Formula	Case	Theory	Remark	Result
RuCl4 on Zn/Ru(0001) at an Zn precoverage of 15.7 atoms/nm²	slab area 1.02 × 10⁻¹⁴ cm² per cell	r2SCAN+rVV10//rev-vdW-DF2	the same calculation in rev-vdW-DF2 missed its lab check on clean surfaces; may be bound too weakly, as this method favours another spin	Ead (negative = bound) -4.42 eV
HfCp(NMe2)3 on bare Cu(100)	molecular adsorption, coverage 0.99 nm⁻²	rev-vdW-DF2	the same calculation in r2SCAN+rVV10 missed its lab check	energy of adsorption, negative when adsorption is favorable -1.08 eV
CH4 on SH/H-terminated Ge(100)-(2×1), one of each per dimer, with the SH groups all on one side of the dimer row	molecular adsorption, coverage 0.78 nm⁻²	rev-vdW-DF2//r2SCAN+rVV10	not checked against measurements	energy of adsorption, negative when adsorption is favorable -0.12 eV
SiH2I2 adsorbed on Ru/Si-terminated CsCl-type RuSi(110) precovered with 16.5 Ru per nm²	slab area 0.97 × 10⁻¹⁴ cm² per cell	RPBE//rev-vdW-DF2	the same calculation in rev-vdW-DF2 missed its lab check on clean surfaces; the program warned about an electronic state; an adsorbed state may be short-lived; it may split as it lands	Ead (negative = bound) -0.34 eV
MgCp2 adsorbed on hydroxylated hexagonal La2O3(0001), with 10.0 OH per nm²	molecular adsorption, coverage 0.83 nm⁻²	ωB97M-V//r2SCAN+rVV10	not checked against measurements; partly dissociated, with a bond stretched by over 18%; one of several forms of this termination; the surface is metastable, as it has a lower form; a bond of the surface opens	energy of adsorption, negative when adsorption is favorable -1.70 eV
Al(CH3)2Br on aluminum-terminated D0₂₃-structured ZrAl3(110)	-	optB88-vdW//rev-vdW-DF2	the same calculation in rev-vdW-DF2 missed its lab check; some starts fell apart, so it may be short-lived	Ead (negative = bound) -1.48 eV; E_form using solid Al and HBr, CH4 and H2 gases as references -1.54 eV
HOAc on an otherwise adsorbate-free Ag(111) facet	molecular adsorption, coverage 0.87 nm⁻²	rev-vdW-DF2	the same calculation in r2SCAN+rVV10 missed its lab check	energy of adsorption, negative when adsorption is favorable -0.38 eV
SiH3N(CH3)2 adsorbed on Si-terminated PtSi(011) (axes b < a < c) carrying 5.1 preadsorbed F per nm²	slab area 1.58 × 10⁻¹⁴ cm² per cell	RPBE//rev-vdW-DF2	the same calculation in rev-vdW-DF2 missed its lab check on clean surfaces	Ead (negative = bound) 0.10 eV; coverage-induced change in adsorption energy from the clean surface (positive if weaker) 0.41 eV
adsorbed Al(acac)(CH3)2 on molybdenum (111)	acac: acetylacetonate	RPBE//rev-vdW-DF2	the same calculation in rev-vdW-DF2 missed its lab check	Ead (negative = bound) -1.15 eV
Al(CH3)2Cl(ads) on RuAl(100) (Al-term., 6.5 CH3/nm² preadsorbed)	slab area 1.07 × 10⁻¹⁴ cm² per cell	r2SCAN+rVV10//rev-vdW-DF2	the same calculation in rev-vdW-DF2 missed its lab check on clean surfaces; an adsorbed state may be short-lived	Ead (negative = bound) -0.57 eV
RuCp2 adsorbed on fluorinated MgO(111), with 13.1 bridging F per nm²	molecular adsorption, coverage 1.09 nm⁻²	RPBE-D3//r2SCAN+rVV10	not checked against measurements	energy of adsorption, negative when adsorption is favorable -0.40 eV
Si2Cl6 adsorbed on the I-precovered Si-terminated C54-TiSi2(111) surface (5.1 I/nm²)	slab area 1.36 × 10⁻¹⁴ cm² per cell	RPBE//rev-vdW-DF2	the same calculation in rev-vdW-DF2 missed its lab check on clean surfaces	Ead (negative = bound) 0.45 eV; coverage-induced change in adsorption energy from the clean surface (positive if weaker) 0.07 eV
octafluorocyclobutane adsorbed on chlorinated rutile TiO2(110), with 2.6 terminal Cl and 2.6 bridging Cl per nm²	coverage 0.87 per nm², intact	rev-vdW-DF2//r2SCAN+rVV10	not checked against measurements; depends on the slab's thickness	energy of adsorption, negative when adsorption is favorable -0.46 eV
BMe3 adsorbed on bare monoclinic ZrO2(-111)	molecular adsorption, coverage 0.75 nm⁻²	HSE06-D3//r2SCAN+rVV10	not checked against measurements	energy of adsorption, negative when adsorption is favorable -1.58 eV
GaMe3 adsorbed on fluorinated wurtzite ZnO(0001), with 5.6 bridging F per nm²	molecular adsorption, coverage 0.92 nm⁻²	ωB97M-V//r2SCAN+rVV10	not checked against measurements; the slab has an unscreened polarization field	energy of adsorption, negative when adsorption is favorable -1.29 eV
NiCl2(ads) on NiSi2(111) (Si-term., 5.2 CH3/nm² preadsorbed)	slab area 1.15 × 10⁻¹⁴ cm² per cell	optB88-vdW//rev-vdW-DF2	the same calculation in rev-vdW-DF2 missed its lab check on clean surfaces; an adsorbed state may be short-lived; it may split as it lands	Ead (negative = bound) -3.02 eV; coverage-induced change in adsorption energy from the clean surface (positive if weaker) 0.16 eV